La2Ag17 in R-3m, on the lattice of La2Zn17 / r2SCAN+SOC / density of states within about 0.4 eV of the Fermi level 0.415 states/eV per atom